Calculated properties

MgTi2O4 [I4_1/a] by HSE06 → theoretical band gap 1.76 eV
Rb3VS4 [Pnma] by r2SCAN+rVV10 → main component Vzz of the EFG tensor at V -0.61 ×10²¹ V/m², EFG asymmetry (V) 0.21, magnitude of the V quadrupole coupling constant 0.762 MHz, highest V NQR frequency 0.162 MHz
YRuIn [P2_1/m] by r2SCAN → average net Bader charge per Y atom 1.60 e, average net Bader charge per Ru atom -1.52 e, average net Bader charge per In atom -0.09 e
K7BaY2B15O30 [R32] by r2SCAN → occupation n_3p per K atom 6.0, potassium 3p band centre (filled states only, valence band top at zero) -11.25 eV, occupation n_5p per Ba atom 5.9, barium 5p band centre (filled states only, valence band top at zero) -10.11 eV, occupation n_4d per Y atom 1.1, yttrium 4d band centre (filled states only, valence band top at zero) -2.53 eV
HfRuIn5 [P4/mmm] by r2SCAN → occupation n_5p per In atom 2.0, normalized first moment of the occupied In 5p projected density of states about EF -3.77 eV
Mg4Ir2Au [I4/mmm] by r2SCAN → nearest-neighbour Mg–Au distance 2.71 Å, nearest-neighbour Mg–Ir distance 2.71 Å
BaAg3Au2 [P6/mmm] by r2SCAN → electronic DOS at the Fermi energy 0.49 per eV per atom
NiPtSi2 [P4mm] by r2SCAN → unscreened intraband plasma energy 4.73 eV, smallest principal Drude plasma energy ħω_p 4.50 eV, lowest-energy plasmon 22.20 eV, solar energy absorption of an opaque layer 47 %, luminous transmittance T_lum for a 10 nm thin film 19 %, width of the photon-energy range with hyperbolic dispersion 0.00 eV
Sr3CaZn2 [P4mm] by r2SCAN → mean Sr Bader volume 29.1 Å³, mean Ca Bader volume 25.1 Å³, mean Zn Bader volume 50.0 Å³
Sc2ZrP2 [P4/mbm] by r2SCAN → magnitude of the Zr quadrupole coupling constant 11.2 MHz, highest Zr NQR frequency 3.37 MHz, main component Vzz of the EFG tensor at P 2.15 ×10²¹ V/m², EFG asymmetry (P) 0.61
Mo2Mn21C6 [Fm-3m] by r2SCAN → bulk modulus 154 GPa
AgMnO2 [C2/m] by r2SCAN+U → main component Vzz of the EFG tensor at O 4.08 ×10²¹ V/m², EFG asymmetry (O) 0.97, magnitude of the O quadrupole coupling constant 2.53 MHz, highest O NQR frequency 0.672 MHz
CaLaSe2 [I4_1/amd] by r2SCAN+rVV10 → occupation n_5d per La atom 2.2, occupation n_4f per La atom 0.2, normalized first moment of the occupied La 4f projected density of states about EF -2.99 eV, occupation n_4p per Se atom 4.9, normalized first moment of the occupied Se 4p projected density of states about EF -4.36 eV
slawsonite (SrAl2Si2O8) by r2SCAN → hull distance 0.0 meV atom⁻¹, cohesive energy of the solid 6.43 eV per atom, ρ 3.10 g/cc [experiment: SrAl2Si2O8 (phase not stated): density 3.12 g/cm³]
C14H16N2O5S [P-1] by r2SCAN+rVV10 → electron effective mass in a direction tilted 17 degrees from the a axis 15 m₀, electron effective mass at 21° from the normal to the ac plane 17 m₀
Y4HfN5 [I4] by r2SCAN → wavelength at the reflectance minimum 680 nm, reflectivity at the dip wavelength 2 %